First-principles data

| Compound | Symmetry | Theory | Remark | Surface energy [J/m2] |
|---|---|---|---|---|
| trigonal BaCaSiO4(0001) slab | P3 | DFT-r2SCAN | may be polar | 1.6 |